Calculated properties

At the DFT-HSE06 level, Mo substituting for Gd in hexagonal Gd2O3 in P-3m1 (1 in 12) shows a calculated ε(lowest unoccupied) − ε(highest occupied) of 3.415 eV, a total magnetic moment per cell of 80 μB and a highest spin magnetic moment among all atomic sites of 6.922 μB. According to DFT-r2SCAN, the (010) surface of Sc5BiTe4 in Immm (8.8 Å film) has a near-Fermi-level density of states (DOS, window half-width ≈ 0.2 eV) of 0.622 states/eV per atom. According to Stillinger-Weber (force field), the (100) surface of Cd2ZnS3 in Pmn21 (8.0 Å film) has a surface energy σ of 0.98 J/m². According to DFT (LDA), Al3 Ru2 in Fmmm has a near-Fermi-level density of states (DOS, window half-width ≈ 0.4 eV) of 0.355 states/eV per atom. At the PBEsol+DMFT level, Fe2B in I4/mcm shows a largest long-lived d-shell local moment in the paramagnetic state of 0.845 μB and a max. d-shell μ_inst of 1.925 μB. According to SevenNet-0 (machine-learned potential), neutral V_{Pt} (next to 4 Au, 4 Pt and 4 Zn) in Au1 Pt3 Zn2 in P4/mmm (24-atom cell, from the pure elements) has a defect formation enthalpy ΔHf of 0.89 eV. According to HSE06+D3(BJ), Bi_{Sb} (site 1 of 3) in Sb1 Te1 in P-3m1 (1 in 24) (remark: doubtful: it includes the strain energy of another functional's geometry) has an energy of substitution of -0.30 eV. At the vdW-DF-cx level, Hf5 Si3 in P-31m shows a near-Fermi-level density of states (DOS, window half-width ≈ 0.4 eV) of 0.491 states/eV per atom. According to DFT-PBEsol, Cd2 Hg1 Mg1 Te6 Zn2 in Cm has a conduction-band effective mass of 0.07 m_e. At the DFT-HSE06 level, W_{Ti} in In1 Pt9 Ti2 in P4/mmm (1 in 4) shows a near-Fermi-level density of states (DOS, window half-width ≈ 0.4 eV) of 0.264 states/eV per atom. At the DFT-PBEsol level, Ga_{Al} in Al1 Co4 Mn3 in I4/mmm (1 in 4) shows an energy of substitution of 0.43 eV. At the MACE-MPA-0 (machine-learned potential) level, Br3 Cl1 Cs2 I2 Ta1 in Fmm2 shows a frequency of the highest optical mode at Γ in the computed cell of 276.3 1/cm and a ΔH_mix relative to Cs2TaCl4I2 (I4/mmm) and Cs2TaBr4I2 (I4/mmm) of -2.445 meV atom⁻¹. According to DFT-PBEsol, a neutral Mn-on-Rh antisite in ZrMnRh2 in Fm-3m (32-atom cell) has a near-Fermi-level density of states (DOS, window half-width ≈ 0.4 eV) of 0.533 states/eV per atom, a spin polarisation near the Fermi level of 4.19 %, a total magnetic moment per cell of 38.44 μB and a highest spin magnetic moment among all atomic sites of 3.896 μB. At the DFT-r2SCAN level, Fe3 Ga2 Ge4 in Cmcm (remark: doubtful) shows a calculated E_gap of 0.00 eV. According to MACE-MPA-0 (machine-learned potential), Br2 K2 O1 Rb2 in I4/mmm has an E_form of -1.57 eV per atom. According to DFT-PBEsol, W_{Ni} in Ni (1 in 27) (remark: doubtful) has an energy of substitution of -0.38 eV. According to N12, Co1 Cu1 Fe4 Pd2 in P4/mmm has a near-Fermi-level density of states (DOS, window half-width ≈ 0.4 eV) of 0.972 states/eV per atom, a spin polarisation near the Fermi level of -47.44 % and a highest spin magnetic moment among all atomic sites of 2.604 μB. According to r2SCAN+SOC, In_{Ge} (12-fold site) in Ge7 V10 in P-31m (1 in 14) has a near-Fermi-level density of states (DOS, window half-width ≈ 0.4 eV) of 0.729 states/eV per atom. According to DFT-HSE06, Co2 Ge2 Zr1 in I4/mmm (remark: doubtful: it includes the strain energy of another functional's geometry) has an E_form of -0.34 eV per atom. According to DFT-r2SCAN, tetragonal YNbO4 in I41/a has a lattice constant a of 5.198 Å and a length of lattice vector c of 10.98 Å. Measurements on it find a = 5.16, c = 10.91 Å (scheelite). According to DFT-HSE06, Sb substituting for Cd (site 3 of 4) in MgCd2STe2 in Cm (1 in 12) has a lattice constant a of 16.43 Å, a lattice parameter b of 4.462 Å, a length of lattice vector c of 10.74 Å, a doped-site bond distance d_avg, averaged over the 4 nearest neighbours of 3.049 Å and a change in cell volume per atom of 1.340 %. At the r2SCAN+SOC level, the Ba3 N2 O1 Zn1(110) surface in P4/mmm (14.4 Å film) shows a calculated E_gap of 0.62 eV. According to DFT-HSE06, Ni1 Ru1 Si2 Ta2 in R3m has a calculated E_gap of 1.27 eV. According to DFT-r2SCAN, the In2 O1 Ti6(10-10) surface in P-3m1 (5.1 Å film) has a surface energy σ of 1.75 J/m².